Computed values

Calculations on the recoil ejection of SiF2 from the surface of Si(100)-(2×1), with one H on each dimer atom, then modified (added HF: 1.7 per nm²) (kick along the outward normal to the group SiF2 as a whole, which has 2 Si-Si bonds to the surface and whose Si lies 1.38 Å below the highest atom, 1.18 nm² cell at 0 K) with r2SCAN+rVV10 on r2SCAN geometries (remark: the same calculation in r2SCAN missed its lab check on differences between elements' cohesive energies) yield a frozen-atom removal energy (to take neutral SiF2 far away with every atom frozen) of 3.88 eV.